Task: estimate the r2SCAN+rVV10 result for Rb2CsBN2 (Cmcm).
Answer: computed electronic band gap 1.81 eV

Q: What does our DFT code (r2SCAN) give for GaSe:Cd ([Cd] = 10^16.55 cm⁻³, growth temperature 900 °C, anion share 1)?
A: The log10 of the free hole concentration p in cm⁻³ is 16.40, the log10 of the compensating charge density in e/cm³ is 14, the log₁₀(solubility/cm⁻³) is 18.03 and the supersaturation Δμ is -0.418 eV.

Task: estimate the HSE06 with spin-orbit coupling result for RbSb4O6I (P6/mmm).
Answer: direct–fundamental bandgap difference ΔE_g in HSE06 with SOC 0.32 eV

Task: estimate the r2SCAN+rVV10 result for the (111) surface of beta-MoB (Cmcm).
Answer: work function φ 4.83 eV

Task: estimate the r²SCAN result for α-ThSiO4.
Answer: mass per unit volume 6.65 g/cm^3, formation energy ΔE_cp relative to the most competing phases -20 meV atom⁻¹ and E_coh 7.26 eV per atom
As measured, it has a density of 6.7 g/cm³ (tetragonal, 298 K).

Task: estimate the HSE result for SmRbO2 (R-3m) (remark: 4f levels left out).
Answer: computed E_g^dir 5.02 eV

Task: estimate the r2SCAN+rVV10 result for orthorhombic AlLuO3 (0 0 1).
Answer: surface energy σ 2.14 J/m²

Task: estimate the DFT code (PBE) result for TiC on nitride planes Al·Al·Al·Al·Al·Al·Al·Al·Al·Ga on GaN at +0.3% strain, In in channel plane 4 (remark: planes in order from the GaN).
Answer: sheet electron density 7.44 10¹²/cm², mean barrier height ⟨Φ_B⟩ 2.30 eV, buckling of the flattest nitride plane 0.58 Å, 2D electron gas depth 8.06 Å and intersubband spacing 0.952 eV

Q: What does r²SCAN give for SrSmAl6 (P-6m2)?
A: The ΔH_f is -0.32 eV per atom.

Q: What does r²SCAN give for NpO3 (P4/mmm)?
A: The net spin moment is 0.00 μB/atom.

Q: What does r²SCAN give for VZnLiO4 (Cmcm)?
A: The ΔH_f is -2.30 eV per atom.

Task: estimate the VASP (r2SCAN) result for InP:Cd ([Cd] = 1×10¹⁶ cm⁻³, ε = +0.6%) (remark: the next with an even envelope).
Answer: separation from the next energy level 28.2 meV

Task: estimate the VASP (rev-vdW-DF2) result for ATS-type SiO2 at 380 K and 1 bar (5% Cl2 in N2).
Answer: adsorption selectivity S_ads 27.8

Q: What does PBEsol, harmonic give for PtCa (Pm-3m)?
A: The lowest zone-centre optic phonon wavenumber calculated with PBEsol (negative when imaginary) is 175 1/cm, the PBEsol wavenumber of the highest mode at q = 0 with no LO-TO correction is 175 1/cm, the minimum phonon wavenumber over wave vectors that double the unit cell (DFT-PBEsol, negative when imaginary) is 32 1/cm, the largest imaginary phonon frequency from PBEsol (shown as negative, 0 if none) is 0 1/cm, the upper edge of the PBEsol phonon spectrum is 259 1/cm and the average phonon wavenumber in GGA-PBEsol is 128 1/cm.

Task: estimate the r²SCAN result for IrLaLi2H8 (P-3).
Answer: ΔH_f -0.58 eV per atom

Task: estimate the r2SCAN+rVV10, averaged at 300 K result for Cu2TiF6 (P-31m).
Answer: mean hole effective mass m_h* 14.93 m0